First-principles data

Task: estimate the PBEsol on r2SCAN+rVV10 geometries result for anatase TiO2 with 1 Zn for Ti and 2 Sb for Ti in 8 formula units (lowest arrangement found, stress-free, space group P2, the ideal anatase cell's axes a ≤ b) (remark: not checked against measurements).
Answer: average BEC of Zn along a 2.65 e, mean Born effective charge Z*$_{bb}$ of Zn 2.65 e, Born effective charge along c averaged over all Zn ions 2.65 e, average BEC of O along a -2.67 e, mean Born effective charge Z*$_{bb}$ of O -2.67 e and Born effective charge along c averaged over all O ions -2.39 e